{"compound": "rearranged, initially bare monoclinic HfO2(001) surface at an adsorbed HCl coverage of 5.7 nm⁻²", "system": "1.05 nm² cell", "method": "RPBE//r2SCAN+rVV10", "remark": "a rebuilt layer, which a real surface needn't reach", "shift of the vacuum level from the unmodified surface (against the potential deep in the slab) [eV]": 0.13}
{"compound": "O adsorbed on clean Ge(100)-p(2×2) with tilted dimers, 0.8 atoms/nm²", "system": "1.28 nm² cell", "method": "RPBE//r2SCAN+rVV10", "remark": "a rebuilt layer, which a real surface needn't reach; r2SCAN+rVV10 missed its lab check on level shifts", "shift of the vacuum level from the unmodified surface (against the potential deep in the slab) [eV]": 0.05}
{"compound": "HF-modified α-MoO3(010) (1.5 molecules/nm² adsorbed on the bare surface)", "system": "1.29 nm² cell", "method": "r2SCAN+rVV10", "remark": "the slab may be too thin", "shift of the vacuum level from the unmodified surface (against the potential deep in the slab) [eV]": 0.00}
{"compound": "4H-SiC(0001), with one H on each top Si atom, after replacing 9.2 H per nm² by F", "system": "0.98 nm² cell", "method": "r2SCAN+rVV10", "remark": "a rebuilt layer, which a real surface needn't reach; on the hexagonally stacked one of this polytype's two terraces; this method missed its lab check on level shifts", "shift of the vacuum level from the unmodified surface (against the potential deep in the slab) [eV]": 1.61}